Relaxed structures from a DFT study of Ni on In's site at the P core of the perfect 60° dislocation in InP (F-43m)

They can include metastable forms and reference structures, such as a clean host or a free molecule. Learned potentials proposed many of the starting structures, and made any amorphous part.

The defect in the dipole's cell (In287NiP288, charge -1), relaxed in r2SCAN:
576
Lattice="19.6787 -20.5315 -0.9592 23.5939 20.5315 0.4259 0 0 16.707" pbc="T T T"
P 25.751 -0.472 -0.334
P 23.921 -3.849 -0.052
In 19.023 -2.973 -0.059
P 16.679 -3.877 0.044
In 26.333 -2.991 -0.048
P 21.704 -7.258 0.131
P 29.086 -7.185 0.144
In 24.111 -6.411 0.097
P 31.573 -3.562 0.098
P 21.55 -17.54 0.19
In 24.022 -16.69 0.159
P 24.153 -14.112 0.211
In 26.606 -13.293 0.198
P 26.646 -10.69 0.188
In 21.779 -9.822 0.2
In 29.073 -9.802 0.22
In 16.892 -6.415 0.213
In 31.514 -6.221 0.196
P 11.4 -0.65 0.192
In 16.822 -16.679 0.261
P 16.955 -14.124 0.332
In 19.354 -13.243 0.257
P 19.377 -10.684 0.262
In 14.618 -9.846 0.396
P 14.536 -7.316 0.407
In 34.208 -2.888 0.407
P 12.24 -10.713 0.53
In 12.039 -3.081 0.473
In 9.809 -6.59 0.633
P 42.208 -0.466 0.556
In 37.493 0.437 0.607
P 35.015 -0.413 0.687
P 7.403 -7.333 0.758
P 9.772 -4.105 0.783
P 38.013 2.96 0.762
In 5.36 -2.927 0.92
In 33.453 4.062 0.936
In 35.86 7.303 0.886
In 1.423 0.448 1.039
P 33.443 6.567 0.997
P 6.113 -0.466 1.115
In 8.664 0.403 1.083
P 31.096 3.173 1.065
In 31.013 10.686 1.1
P 9.239 2.927 1.176
In 28.659 7.349 1.171
P 28.617 9.871 1.202
In 11.796 3.618 1.285
P 11.778 6.27 1.26
P 26.309 6.42 1.303
In 14.184 7.22 1.325
P 14.209 9.838 1.261
P 21.485 9.815 1.341
In 16.645 10.68 1.325
In 23.883 10.695 1.304
P 23.951 13.249 1.341
P 16.73 13.265 1.326
In 26.345 14.156 1.29
In 26.441 3.876 1.359
P 19.113 6.395 1.385
In 21.516 7.254 1.371
In 19.179 14.1 1.362
P 19.42 16.662 1.426
P 26.545 16.7 1.383
In 21.888 17.554 1.418
P 14.931 -0.544 1.525
P 16.852 2.963 1.451
P 24.1 2.958 1.472
In 19.255 3.829 1.479
P 22.146 -0.463 1.732
P 29.316 -0.416 1.728
In 17.266 0.416 1.657
In 24.511 0.424 1.719
In 22.646 -2.991 2.01
In 31.427 0.852 2.034
P 20.262 -3.849 2.051
P 27.67 -3.8 2.078
In 15.487 -3.006 2.129
In 30.114 -2.893 2.126
P 25.368 -7.248 2.197
In 20.478 -6.402 2.213
In 27.789 -6.38 2.215
P 17.955 -17.568 2.337
In 20.382 -16.669 2.282
P 20.533 -14.106 2.338
In 22.956 -13.245 2.298
P 22.992 -10.674 2.289
P 30.276 -10.716 2.323
In 25.416 -9.829 2.267
P 18.097 -7.273 2.303
P 32.729 -7.154 2.308
In 15.812 -13.235 2.434
In 18.188 -9.822 2.356
P 15.805 -10.696 2.473
In 13.352 -6.481 2.514
In 35.203 -6.384 2.451
P 13.21 -3.963 2.53
P 35.399 -3.804 2.501
In 11.044 -9.902 2.633
In 37.924 -2.988 2.557
In 41.063 0.429 2.646
P 11.002 -7.396 2.699
P 38.598 -0.484 2.682
In 34.065 0.679 2.819
In 6.282 -6.438 2.865
In 8.768 -3.158 2.908
In 36.96 3.919 2.865
P 6.369 -3.909 2.992
P 34.565 3.162 3.002
P 37.018 6.446 2.958
In 32.259 7.372 3.101
P 9.539 -0.72 3.248
P 2.478 -0.431 3.168
In 4.96 0.453 3.174
P 5.5 2.989 3.233
In 29.916 4.041 3.165
P 29.868 6.549 3.246
P 32.216 9.882 3.171
In 8.009 3.799 3.255
P 8.109 6.387 3.278
In 10.57 7.191 3.333
In 27.444 10.725 3.303
In 13.002 10.751 3.333
P 13.138 2.851 3.404
P 15.45 6.377 3.43
In 25.111 7.28 3.396
P 17.86 9.816 3.42
P 25.066 9.829 3.386
In 20.28 10.67 3.43
P 20.363 13.235 3.449
P 27.478 13.26 3.366
In 22.781 14.117 3.436
In 13.553 0.271 3.478
P 27.642 3.009 3.453
In 15.549 3.788 3.51
In 22.888 3.841 3.549
P 22.732 6.396 3.462
In 17.87 7.238 3.464
P 23.012 16.672 3.51
In 25.437 17.593 3.479
P 20.51 2.968 3.586
P 18.537 -0.454 3.789
P 25.745 -0.471 3.847
In 20.908 0.425 3.793
In 28.066 0.496 3.777
P 23.916 -3.85 4.127
In 19.039 -2.973 4.126
In 26.329 -2.991 4.13
P 16.698 -3.877 4.238
P 21.701 -7.258 4.311
P 29.088 -7.183 4.32
In 24.109 -6.414 4.276
P 31.576 -3.561 4.275
P 21.532 -17.533 4.375
In 16.828 -16.683 4.44
In 23.994 -16.663 4.362
P 24.145 -14.092 4.394
In 26.589 -13.253 4.4
In 19.358 -13.245 4.437
P 19.376 -10.684 4.443
P 26.642 -10.664 4.37
In 21.78 -9.824 4.38
In 29.077 -9.8 4.398
In 16.897 -6.416 4.395
In 31.515 -6.219 4.373
P 11.411 -0.641 4.417
P 16.958 -14.125 4.512
In 14.621 -9.847 4.575
P 14.543 -7.319 4.59
In 12.05 -3.089 4.64
In 34.214 -2.888 4.585
P 12.241 -10.713 4.703
P 42.155 -0.466 4.745
In 9.818 -6.613 4.809
In 37.51 0.435 4.784
P 7.405 -7.339 4.933
P 35.029 -0.414 4.863
P 38.018 2.959 4.94
P 9.788 -4.127 4.967
In 5.352 -2.932 5.092
In 33.453 4.062 5.111
In 35.861 7.303 5.06
P 31.096 3.174 5.24
P 33.444 6.567 5.172
P 6.043 -0.449 5.294
In 8.572 0.389 5.304
In 1.337 0.466 5.253
In 28.659 7.346 5.348
In 31.014 10.68 5.276
P 9.214 2.904 5.363
P 11.772 6.261 5.439
P 14.205 9.832 5.437
P 28.616 9.869 5.379
In 11.787 3.61 5.464
In 26.441 3.875 5.536
P 26.308 6.419 5.48
In 14.183 7.213 5.501
In 21.514 7.252 5.548
P 21.483 9.813 5.518
In 16.641 10.675 5.503
In 23.881 10.693 5.481
P 23.947 13.249 5.517
P 16.723 13.261 5.504
In 19.171 14.096 5.54
In 26.342 14.151 5.466
P 16.85 2.961 5.632
P 19.111 6.392 5.562
P 19.403 16.659 5.606
P 26.539 16.698 5.559
In 21.863 17.549 5.604
P 14.912 -0.545 5.695
P 24.099 2.957 5.651
In 19.254 3.827 5.655
In 17.25 0.41 5.833
P 22.139 -0.463 5.925
P 29.318 -0.417 5.902
In 24.507 0.424 5.903
P 20.259 -3.846 6.243
In 22.645 -2.991 6.194
In 31.431 0.85 6.197
P 27.671 -3.801 6.253
In 15.484 -2.998 6.308
In 30.115 -2.894 6.301
P 25.369 -7.248 6.377
In 20.475 -6.4 6.396
In 27.79 -6.381 6.392
P 17.954 -17.569 6.522
In 20.381 -16.67 6.48
P 20.534 -14.107 6.522
In 22.957 -13.246 6.494
P 22.993 -10.674 6.471
P 30.276 -10.718 6.5
In 18.185 -9.816 6.537
In 25.416 -9.828 6.46
P 18.092 -7.265 6.492
P 32.729 -7.155 6.485
In 15.811 -13.23 6.612
In 35.203 -6.385 6.631
P 15.801 -10.688 6.658
In 13.351 -6.479 6.693
P 13.208 -3.961 6.711
P 35.399 -3.805 6.682
In 37.923 -2.989 6.745
In 11.047 -9.913 6.809
P 11.007 -7.409 6.878
P 38.596 -0.485 6.872
In 41.06 0.429 6.857
In 6.278 -6.448 7.038
In 34.066 0.68 6.989
In 36.961 3.922 7.041
In 8.758 -3.177 7.082
P 37.017 6.449 7.134
P 6.361 -3.918 7.158
P 34.565 3.163 7.177
P 2.442 -0.43 7.346
In 29.917 4.038 7.341
In 32.259 7.368 7.277
P 32.216 9.877 7.347
P 9.51 -0.736 7.427
In 4.904 0.466 7.367
P 5.487 2.993 7.415
In 7.995 3.809 7.448
P 29.869 6.546 7.422
P 8.105 6.394 7.456
In 10.569 7.189 7.517
In 13.001 10.749 7.512
In 27.441 10.721 7.48
P 27.473 13.256 7.541
P 13.129 2.848 7.58
P 27.643 3.008 7.63
P 15.445 6.376 7.608
P 22.728 6.391 7.639
In 17.866 7.235 7.642
In 25.107 7.277 7.572
P 17.857 9.812 7.597
P 25.062 9.825 7.562
In 20.277 10.667 7.607
P 20.359 13.232 7.626
In 22.776 14.114 7.613
In 13.54 0.267 7.659
In 15.538 3.789 7.685
In 22.883 3.836 7.727
P 23.003 16.67 7.686
In 25.425 17.589 7.657
P 20.502 2.965 7.765
P 25.752 -0.472 8.022
P 18.491 -0.45 7.987
In 20.876 0.421 7.979
In 28.071 0.497 7.952
P 23.922 -3.849 8.305
In 19.019 -2.968 8.312
In 26.334 -2.991 8.307
P 16.668 -3.855 8.438
P 21.704 -7.258 8.487
P 29.087 -7.187 8.497
In 24.111 -6.412 8.453
P 31.574 -3.563 8.451
P 21.543 -17.538 8.564
In 16.823 -16.68 8.619
In 24.014 -16.686 8.576
P 24.152 -14.108 8.582
In 26.604 -13.288 8.611
In 19.355 -13.244 8.615
P 19.377 -10.684 8.618
P 26.646 -10.687 8.554
In 21.78 -9.822 8.558
In 29.075 -9.805 8.579
In 16.883 -6.399 8.581
In 31.514 -6.222 8.551
P 11.386 -0.63 8.582
P 16.956 -14.125 8.688
In 14.614 -9.83 8.759
P 14.526 -7.297 8.786
In 12.033 -3.077 8.812
In 34.209 -2.888 8.763
P 12.239 -10.71 8.886
P 42.191 -0.467 8.941
In 9.815 -6.626 8.982
P 35.016 -0.412 9.04
In 37.495 0.437 8.965
P 7.401 -7.346 9.107
P 9.786 -4.143 9.136
P 38.013 2.96 9.117
In 35.861 7.306 9.238
In 5.343 -2.939 9.261
In 33.454 4.063 9.288
P 33.444 6.568 9.35
P 6.011 -0.454 9.448
In 8.505 0.429 9.432
P 31.096 3.175 9.417
In 1.396 0.454 9.485
P 9.2 2.918 9.543
In 28.657 7.343 9.524
In 31.012 10.674 9.451
In 11.766 3.603 9.635
P 11.767 6.259 9.62
P 14.205 9.831 9.615
P 28.614 9.865 9.554
In 26.337 14.151 9.641
In 26.44 3.873 9.712
P 19.105 6.385 9.74
P 26.306 6.417 9.656
In 14.176 7.212 9.68
In 21.509 7.246 9.724
P 21.479 9.809 9.694
In 16.641 10.675 9.681
In 23.877 10.69 9.657
P 23.943 13.245 9.692
P 16.727 13.261 9.682
In 19.176 14.097 9.721
P 26.529 16.696 9.732
P 16.831 2.959 9.811
P 24.099 2.955 9.827
In 19.242 3.818 9.834
P 19.416 16.659 9.788
In 21.883 17.551 9.796
P 14.787 -0.515 9.96
In 17.173 0.403 10.03
P 22.144 -0.466 10.091
P 29.319 -0.417 10.079
In 24.51 0.423 10.074
P 20.262 -3.849 10.412
P 27.673 -3.802 10.431
In 22.646 -2.993 10.368
In 31.428 0.853 10.382
In 15.441 -2.969 10.508
In 30.116 -2.894 10.478
P 22.994 -10.674 10.647
In 25.417 -9.828 10.632
P 25.37 -7.248 10.552
In 20.477 -6.402 10.569
In 27.792 -6.381 10.568
P 17.951 -17.568 10.698
In 20.379 -16.667 10.657
P 20.533 -14.104 10.697
In 22.957 -13.246 10.669
P 30.277 -10.721 10.677
In 18.186 -9.819 10.71
P 18.096 -7.27 10.66
P 32.729 -7.155 10.662
In 15.81 -13.232 10.786
P 15.803 -10.693 10.828
In 35.203 -6.384 10.807
In 13.324 -6.441 10.886
P 13.153 -3.91 10.925
P 35.399 -3.805 10.858
In 37.923 -2.988 10.919
In 11.043 -9.906 10.991
P 38.591 -0.483 11.046
In 41.055 0.43 11.029
P 10.992 -7.399 11.066
In 6.261 -6.469 11.211
In 8.707 -3.214 11.237
In 34.062 0.681 11.17
In 36.958 3.922 11.219
P 6.319 -3.949 11.326
P 37.016 6.449 11.312
P 34.564 3.163 11.355
In 29.917 4.04 11.518
In 32.259 7.371 11.454
P 32.213 9.881 11.526
P 9.274 -0.741 11.56
P 2.566 -0.439 11.556
P 5.536 2.972 11.609
P 29.868 6.548 11.599
In 5.112 0.419 11.66
P 8.123 6.326 11.652
In 10.56 7.183 11.703
In 25.104 7.273 11.749
P 25.056 9.82 11.738
In 13 10.748 11.69
In 27.433 10.711 11.655
P 27.459 13.242 11.715
P 13.087 2.907 11.792
P 27.643 3.008 11.806
In 8.084 3.696 11.755
P 15.442 6.377 11.786
P 22.726 6.389 11.815
In 17.865 7.235 11.819
P 17.86 9.813 11.775
In 20.28 10.669 11.785
P 20.369 13.235 11.805
In 22.789 14.118 11.795
P 20.502 2.964 11.94
In 15.528 3.789 11.869
In 22.882 3.835 11.902
P 23.037 16.672 11.872
In 25.471 17.598 11.859
In 13.411 0.359 11.96
P 18.51 -0.458 12.132
In 20.887 0.421 12.141
In 28.07 0.497 12.128
P 25.75 -0.473 12.197
P 23.922 -3.85 12.48
In 19.025 -2.975 12.479
In 26.334 -2.992 12.483
In 24.112 -6.413 12.629
P 16.679 -3.872 12.589
P 31.575 -3.562 12.628
P 21.543 -17.54 12.734
In 24.016 -16.684 12.727
P 26.646 -10.681 12.725
In 21.78 -9.822 12.733
P 21.705 -7.259 12.662
P 29.088 -7.185 12.674
In 16.889 -6.412 12.747
In 31.515 -6.221 12.727
P 11.068 -0.654 12.708
In 16.822 -16.679 12.794
P 24.156 -14.106 12.751
In 26.611 -13.279 12.759
In 19.353 -13.243 12.79
P 19.377 -10.684 12.793
In 29.076 -9.803 12.752
P 16.954 -14.124 12.863
In 14.615 -9.842 12.926
P 14.533 -7.312 12.94
In 34.209 -2.888 12.938
In 11.916 -3.093 13.036
P 12.238 -10.712 13.062
P 42.189 -0.465 13.106
In 37.495 0.438 13.141
In 9.79 -6.624 13.172
P 35.017 -0.413 13.218
P 7.381 -7.351 13.289
P 9.682 -4.145 13.339
P 38.012 2.961 13.294
In 5.461 -2.838 13.447
In 35.859 7.305 13.415
In 33.452 4.063 13.465
P 33.442 6.568 13.527
P 6.538 -0.465 13.605
Ni 9.086 0.018 13.601
In 1.395 0.447 13.627
P 31.095 3.175 13.594
In 31.004 10.671 13.632
P 9.261 2.505 13.709
In 28.656 7.341 13.702
P 28.608 9.862 13.732
In 11.643 3.597 13.838
P 11.768 6.258 13.8
P 26.305 6.415 13.833
P 14.207 9.831 13.792
In 23.886 10.7 13.835
In 26.366 14.175 13.821
In 26.44 3.872 13.889
P 19.11 6.39 13.916
In 14.172 7.208 13.86
In 21.513 7.252 13.901
P 21.488 9.815 13.871
In 16.641 10.677 13.857
P 16.729 13.262 13.858
P 23.968 13.257 13.871
In 19.177 14.098 13.895
P 26.627 16.719 13.912
P 16.84 2.96 13.984
P 24.099 2.955 14.002
In 19.248 3.823 14.009
P 19.417 16.661 13.961
In 21.884 17.551 13.963
P 14.853 -0.539 14.055
In 17.217 0.406 14.166
In 24.511 0.423 14.25
P 22.145 -0.466 14.262
P 29.317 -0.417 14.256
In 22.647 -2.992 14.541
P 20.263 -3.85 14.584
P 27.672 -3.802 14.607
In 15.445 -3.005 14.648
In 31.427 0.852 14.555
P 25.37 -7.249 14.728
In 20.478 -6.403 14.743
In 27.791 -6.381 14.745
In 30.115 -2.894 14.655
In 20.379 -16.666 14.822
In 22.956 -13.245 14.835
P 22.993 -10.674 14.821
In 25.417 -9.828 14.804
P 18.097 -7.273 14.832
P 32.73 -7.154 14.839
P 17.952 -17.567 14.872
P 20.532 -14.104 14.871
P 30.276 -10.715 14.855
In 18.186 -9.821 14.885
In 15.809 -13.232 14.962
P 15.803 -10.693 15.001
In 13.337 -6.479 15.04
In 35.203 -6.383 14.983
P 35.399 -3.804 15.034
P 13.169 -3.959 15.053
In 37.923 -2.988 15.092
In 11.041 -9.908 15.167
P 10.994 -7.402 15.238
P 38.593 -0.483 15.22
In 41.057 0.43 15.196
In 34.06 0.681 15.346
In 6.283 -6.424 15.397
In 36.957 3.922 15.395
P 6.376 -3.899 15.527
In 8.751 -3.055 15.452
P 34.563 3.163 15.531
P 37.015 6.448 15.488
In 5.181 0.402 15.611
In 32.258 7.37 15.632
P 9.555 -0.624 15.661
P 2.604 -0.443 15.668
In 8.093 3.692 15.67
In 29.917 4.039 15.696
P 32.212 9.879 15.704
P 5.548 2.965 15.75
P 8.127 6.322 15.792
P 29.868 6.546 15.777
In 27.443 10.728 15.834
P 13.126 2.866 15.92
In 10.56 7.191 15.863
In 25.109 7.28 15.925
P 17.863 9.817 15.95
P 25.066 9.829 15.917
In 13.001 10.75 15.864
P 27.482 13.263 15.899
P 27.643 3.008 15.984
In 15.532 3.792 16.04
P 15.451 6.38 15.962
P 22.731 6.394 15.992
In 17.87 7.24 15.995
In 20.283 10.672 15.96
P 20.371 13.238 15.979
In 22.791 14.121 15.963
P 23.044 16.675 16.035
In 25.479 17.602 15.991
In 13.563 0.297 16.071
P 20.506 2.966 16.115
In 22.886 3.839 16.078
P 18.515 -0.455 16.3
In 20.892 0.421 16.312
In 28.071 0.497 16.306
